[r2SCAN meta-GGA] MgRu2P (Cmcm): elastic constant (C11) = 285 GPa, elastic constant (C12) = 101 GPa, elastic constant (C13) = 102 GPa, elastic constant (C22) = 199 GPa, elastic constant (C23) = 118 GPa, elastic constant (C33) = 364 GPa
[r²SCAN+rVV10] Bi2AuSe2 (P21/m): elastic constant (C44) = 10.9 GPa, elastic constant (C55) = 10.2 GPa, elastic constant (C66) = 8.8 GPa, elastic constant (C15) = 3.5 GPa, elastic constant (C25) = 3.1 GPa, elastic constant (C35) = 2.6 GPa
[r2SCAN meta-GGA] kesterite Cu₂ZnGeS₄ (I4̄): elastic constant (C11) = 114 GPa, elastic constant (C12) = 66.5 GPa, elastic constant (C13) = 68.0 GPa, elastic constant (C33) = 115 GPa, elastic constant (C44) = 51.7 GPa, elastic constant (C66) = 52.4 GPa
[r2SCAN meta-GGA] Sc₅Pd₄Ga (P4/mmm): elastic constant (C11) = 157 GPa, elastic constant (C12) = 91.7 GPa, elastic constant (C13) = 90.6 GPa, elastic constant (C33) = 155 GPa, elastic constant (C44) = 48.3 GPa, elastic constant (C66) = 49.7 GPa